Computed values

diamond cubic Si in Fd-3m, vacancy of Si, charge +1, spin 1/2, about D2d symmetry, nucleus: Si with 3 Si at 2.34 to 2.40 Å, with the most spin, mean of 4 alike / DD-PBE0 on HSE06 geometries (remark: the ground state is unsure; may not be the lowest state of this charge; not fully relaxed; not the lowest state that a search found) / Voronoi spin population of the atom: 0.145 electrons
β-N₄Si₃ in P6₃/m, interstitial Ta atom, charge +3, spin 1, about S6 symmetry, nucleus: Si with 4 N at 1.69 to 1.78 Å, 2.86 Å from the atom with the most spin, mean of 6 alike / r2SCAN on HSE06 geometries / Voronoi spin population of the atom: 0.017 electrons
4H-CSi, complex formed by an interstitial O atom and an interstitial N atom, 4H polytype, charge +2, spin 1/2, about Cs symmetry, nucleus: Si with 1 N at 1.68 Å, 1 O at 1.74 Å and 2 C at 1.77 Å, 1.68 Å from the atom with the most spin / DD-PBE0 on HSE06 geometries / Voronoi spin population of the atom: 0.002 electrons
quartz (O₂Si) in P3₂21, complex formed by C substituting for Si and C substituting for O, charge +1, spin 1/2, about C1 symmetry, nucleus: Si with 3 O at 1.60 to 1.62 Å and 1 C at 1.93 Å, 1.93 Å from the atom with the most spin / r2SCAN on HSE06 geometries / Voronoi spin population of the atom: 0.003 electrons
monoclinic HfO₂ in P2₁/c, interstitial Mo atom, charge -1, spin 1/2, about C1 symmetry, nucleus: Hf with 7 O at 2.03 to 2.26 Å, 3.59 Å from the atom with the most spin / PBEsol on HSE06 geometries / Voronoi spin population of the atom: 0.007 electrons